Simulation summary

Formula  Case  Functional  Remark  Transition level above valence band of Si (+1/0) [eV]
interstitial H near the interface of SiO2 on Si(111)  5.3 Å into the amorphous SiO2 from interface 2, bonded to 1 O at charge +1, bonded to 1 Si at charge -1  HISS  one site in one model; one charge is only metastable; the same calculation in HSE06 missed its lab check  1.63